We ran DFT-LDA on substitutional Bi on the Se site in GeSe2 (space group I-42d) (site fraction 1/32) and found that its net spin moment of the cell is 1 μB and its largest spin moment on one atom is 0.244 μB.